monoclinic ordered W$_{0.4}$Mo$_{0.6}$ (C2/m, No. 12), neutral point defect Vac$_{\mathrm{Mo}}$ (site 2 of 2), cell size N$_{atoms}$ = 25 by PBE → density of states within about 0.4 eV of the Fermi level 0.568 states/eV per atom
gallium(III) selenide, slab cut parallel to the (010) plane, with a thickness of about 12 Å by PBEsol → calculated smallest direct gap 1.225 eV
cubic gold(I) sulfide (Pn$\bar{3}$m, No. 224), point defect Pb$_{\mathrm{Au}}$, 1 of 16 replaced by PBEsol (remark: doubtful: the cells may differ in a second way, such as a distortion that only some of them made, so their differences needn't come from the stated change) → substitution energy 0.3 eV
orthorhombic PtNiSi$_2$ (Pmn2$_1$, No. 31) by LDA → lattice constant a 3.477 Å, lattice constant b 5.300 Å, lattice constant c 5.717 Å
monoclinic TaWGe$_2$Si$_2$(100) surface (C2/m, No. 12), 12.3-Å-thick slab by PBE → surface energy 1.7 J/m²
trigonal ordered Al$_{0.5}$Ga$_{0.5}$As (P3m1, No. 156) by LDA → volume 22 Å³ per atom
YNi2B2C (I4/mmm), (100) surface, 5.3 Å film by RPBE (remark: doubtful: it includes the strain energy of another functional's geometry) → surface energy 2.1 J/m²
BNbO4 (I41/amd), (110) surface, 6.7 Å film by PBE0@PBE → calculated smallest direct gap 5.492 eV
tetragonal BiCuSeO (P4/nmm, No. 129), point defect Br$_{\mathrm{Se}}$, 1 of 8 replaced by PBE → mean distance from the doped site to its 4 nearest neighbours 3.266 Å, change in volume per atom 3.739 %
In4Se3S (Cm), sheet, 1 layer by r²SCAN+D4 → calculated band gap 2.1 eV
Hf4CN (Cmmm) by rSCAN → density of states within about 0.4 eV of the Fermi level 0.429 states/eV per atom
β-Si3N4 (P63/m), (0001) surface, 7.2 Å film by PBE+D3 → ionization energy 5.7 eV
trigonal calcium zirconate (P3m1, No. 156), +2% biaxial strain in the (0001) plane, indexed on the ordered cell by LDA → lattice constant a 3.596 Å, lattice constant c 5.451 Å
hexagonal TaMoS$_2$Se$_2$ (P$\bar{6}$m2, No. 187), point defect Bi$_{\mathrm{Ta}}$, 1 of 4 replaced by optB88-vdW → substitution energy 5.2 eV
α-gallium oxide(0001) surface (R$\bar{3}$c, No. 167), 6.7-Å-thick slab by HSE06@PBE → calculated smallest direct gap 4.943 eV; vs experimental value: bulk Ga2O3 (α (corundum), R-3c): smallest direct gap 5.3 eV
cubic cesium hexachlorogermanate(111) surface (Fm$\bar{3}$m, No. 225), 17.1-Å-thick slab by LDA → surface energy 0.1 J/m²
tetragonal ordered Cd$_{0.5}$Hg$_{0.5}$Te (P$\bar{4}$m2, No. 115) by PBE+D3(BJ) → calculated band gap 0.2 eV
trigonal ordered In$_{0.5}$Ga$_{0.5}$Se (P3m1, No. 156), atomically thin sheet, 2 layers thick by r²SCAN+D3(BJ) → cleavage energy 0.3 J/m²
BiAuO3 (Ama2), (010) surface, 19.8 Å film by LDA (remark: doubtful: it includes the strain energy of another functional's geometry) → surface energy 0.9 J/m²
Si2GeO6 (C222) by PBEsol (remark: doubtful: it includes the strain energy of another functional's geometry) → energy of mixing from SiO2 and GeO2 in the P6422 structure 4.036 meV/atom
tetragonal LiFeP (P4/nmm, No. 129), point defect Cr$_{\mathrm{Fe}}$, 12.5% Cr substitution by PBEsol → lattice constant a 3.649 Å, lattice constant c 5.938 Å, mean distance from the doped site to its 4 nearest neighbours 2.268 Å, change in volume per atom 0.586 %
rhombohedral In$_2$Ga$_2$AlP$_5$(11$\bar{2}$0) surface (R3m, No. 160), 6.0-Å-thick slab by PBEsol → electron affinity 4.9 eV
cubic CoNi(001) surface (Fd$\bar{3}$m, No. 227), 5.2-Å-thick slab by rev-vdW-DF2 → density of states within about 0.2 eV of the Fermi level 1.496 states/eV per atom, spin polarisation near the Fermi level -69.45 %, largest spin moment on one atom 1.832 μB
trigonal Ga$_2$AlN$_3$ (P3m1, No. 156), neutral point defect Ga$_{\mathrm{i}}$, cell size N$_{atoms}$ = 36 by PBE+D3 → net spin moment of the cell 1 μB, largest spin moment on one atom 0.170 μB